Q: What does r2SCAN+rVV10 give for Re substituting for Fe in LiLa2FeO6 in R-3 (1 in 4) (remark: not the ground state)?
A: The cell spin magnetic moment is 7 μB and the highest spin magnetic moment among all atomic sites is 1.984 μB.

Q: What does WC give for P substituting for Se (site 1 of 2) in Ba2SiSSe3 in P21/m (16.7% P)?
A: The cell spin magnetic moment is 1 μB and the highest spin magnetic moment among all atomic sites is 0.260 μB.

Q: What does r2SCAN+rVV10 give for Te_Br (4-fold site) in Na₂FeBr₄ in Cmmm (substituted fraction x = 1/16)?
A: The cell spin magnetic moment is 17 μB.

Task: estimate the r2SCAN+rVV10 result for Cd_Al in Ga₂AlN₃ in Cc (substituted fraction x = 1/6).
Answer: cell spin magnetic moment 1 μB and highest spin magnetic moment among all atomic sites 0.189 μB